First-principles data

We ran PET-MAD-S 1.6 (machine-learned potential) on CaScTaCu2 intermetallic (I-4m2, #119) (remark: doubtful: it relaxed to a cell whose proportions differ from the given one's by over 8%; without LO-TO splitting) and found that its highest optical phonon frequency at Γ is 252 cm⁻¹. We ran GGA-PBEsol on calcium hafnium zirconium oxide (Ca3Hf2ZrO9) (Cmmm, #65) (remark: without LO-TO splitting) and found that its highest optical phonon frequency at Γ is 848 cm⁻¹.